Computed values

| Formula | Symmetry | Case | Method | Result |
|---|---|---|---|---|
| Nb8Ni2SnSi | P422 | +0.75% biaxial strain in the (110) plane | GGA-PBEsol | DOS within ~0.4 eV of EF 0.888 states/eV per atom; strain energy 1.710 meV/atom; average in-plane normal stress (+ tensile, − compressive) 2.507 GPa |
| trigonal AlB₂Sb₃ | P3m1, #156 | - | rVV10 | DOS within ~0.4 eV of EF 0.361 states/eV per atom |